Calculated properties

According to DFT-r2SCAN, Ga3Bi in P6_3/mmc, hexagonal has an unscreened Drude plasma energy of 7.39 eV, a lowest bare plasma energy over all polarisations of 6.65 eV, a lowest plasmon energy ħω_pl of 13.59 eV, a quasi-static Q_LSPR (−ε1/ε2) at 633 nm of 0.91, an αs (opaque sample) of 18 % and a luminous transmittance of a 10 nm thick film of 11 %.

According to DFT-r2SCAN, Sr2Mg2Zn15 in R-3m, rhombohedral has an unscreened Drude plasma energy of 4.78 eV, a lowest bare plasma energy over all polarisations of 4.62 eV, a lowest plasmon energy ħω_pl of 11.56 eV, a quasi-static Q_LSPR (−ε1/ε2) at 633 nm of 0.64, an αs (opaque sample) of 25 % and a luminous transmittance of a 10 nm thick film of 15 %.